Calculated properties

Crystal & Space group & System & Method & Remark & Result \\
\hline
Al2 Cu1 Li1 Se4 & I-4 & - & r2SCAN & - & ρ 4.12 g/cm^3; formation energy with respect to competing phases 6 meV atom⁻¹; E_coh per atom 3.86 eV atom⁻¹ \\
Br1 Na2 O2 & C2/c & - & r²SCAN+rVV10 & - & shear modulus G 9 GPa; Young's modulus 26 GPa \\
Ga3 N3 O1 Zn1 & P1 & - & HSE06 & - & net spin moment 0.0 Bohr magnetons per atom \\
Mo5 Ta6 Ti1 & P4/mmm & (001)-oriented surface & r²SCAN+rVV10 & - & surface energy per unit area 3.0 J/m^2 \\
Li1 Lu1 O8 W2 & P2/c & - & HSE06 & - & calculated minimum vertical gap between the valence and conduction bands 5.21 eV \\
Fe-langasite Sr₃Fe₃TaSi₂O₁₄ & - & - & r²SCAN+U & - & calculated bandgap 3.0 eV \\
Pb3CdSe4 & Pm-3m & - & vdW-DF3-opt2 & - & net spin moment 0.0 Bohr magnetons per atom \\
Ge1 S1 Sc2 & I4₁/amd & temperature: 300 & r2SCAN & without scattering by electrons; metallic, and in good metals electrons carry most of the heat; the lattice part leaves out scattering by electrons, so may be too high & lattice thermal conductivity along the most conductive direction at room temperature (BTE, r2SCAN) 22.08 W/(m·K); lattice contribution to the thermal conductivity at room temperature (directional average, single isotope per element, r2SCAN + BTE) 21.52 W/(m·K); κph,a (300 K, r2SCAN BTE) 22.08 W/(m·K); b-axis κl at room temperature obtained by solving the BTE with the r²SCAN functional 22.08 W/(m·K); κph ∥ c (300 K, BTE, r2SCAN) 16.71 W/(m·K) \\